Computed values

formula  space group  functional  remark  result
Zr4TaGa3  I4/mcm  DFT-r2SCAN  metallic, and in good metals electrons carry most of the heat  bulk/shear modulus ratio 2.05; longitudinal sound velocity 5.06 km/s; transverse sound velocity 2.75 km/s; Debye velocity 3.07 km/s; Debye temp. 340 K; κ$_{ph}$,min 0.82 W/(m·K)
Sr2Fe2Ge2N  C2/m  DFT-r2SCAN  -  net spin moment 0.00 Bohr magnetons per atom
NdPdAs  P6$_{3}$/mmc  DFT-r2SCAN  -  intraband plasma frequency 1.98 eV; square root of the mean-square Fermi velocity 3.34 ×10⁵ m/s; interconnect figure of merit ρλ 52.9 ×10⁻¹⁶ Ω m²; smallest intraband plasma frequency 1.20 eV; Drude plasma energy (maximum over directions) 2.27 eV; ρλ along the most favorable axis 41.9 ×10⁻¹⁶ Ω m²
PtCu$_{2}$  C2/m  DFT-r2SCAN  -  Pt-5d N(E$_{F}$) per eV per Pt atom 0.50; Cu-3d N(E$_{F}$) per eV per Cu atom 0.19